Calculated properties

Formula; Space group; Method; Plasma energy ħω_p along a [eV]; Plasma frequency ω_p along c [eV]
tetragonal Mg₂Ga₅; I4/mmm; r²SCAN; 5.4; 3.7